Calculated properties

compound	symmetry	case	theory	remark	result	experiment
bismuth sulfide	-	free-standing 2D crystal, at the lattice parameters of Bi2Se3	DFT-LDA	-	EA 5.89 eV	-
Sn3Si7	R3m	-1% biaxial strain in the (0001) plane	GGA-PBEsol	-	average volume per atom 23.6 Å3/atom	-
ordered FeS0.75Te0.25	P4mm	+3% (001) biaxial strain	PBE+D3(BJ)	doubtful	D(E) averaged from about 0.2 eV below to about 0.2 eV above EF 0.618 states/eV per atom; strain energy per atom 17.67 meV/atom; average in-plane normal stress (+ tensile, − compressive) 5.651 GPa	-
Mg4Zn3O7	R-3m	+1.5% uniaxial deformation along [0001]	rigid-ion Morse (force field)	-	strain energy per atom 1.831 meV/atom; σ (uniaxial, tension positive) 4.226 GPa	-
Cd4HgZnS6	Cm	at 1 gigapascals	DFT-LDA	-	mh* (harmonic average over directions) 0.201 m₀	-
Cu2GaAlO4	Pc	-	r2SCAN meta-GGA	-	calculated lowest direct bandgap 0.545 eV	-
ordered W0.5Mo0.5Co3	P-6m2	+2% uniaxial deformation along [0001]	GGA-PBE	-	unit-cell parameter a 5.080 Å; lattice constant c 4.169 Å; crystal density 11.29 g/cm^3; mean nearest-neighbour distance 2.489 Å; minimum distance from Mo to its nearest neighbors 2.541 Å; longest center-to-vertex distance in the Mo coordination polyhedron 2.569 Å	-
cubic barium fluoride	Fm-3m	-3% (110) biaxial strain	HSE06@PBE	-	calculated energy band gap 8.72 eV	unstrained BaF2 (Fm-3m): band gap = 10.5 eV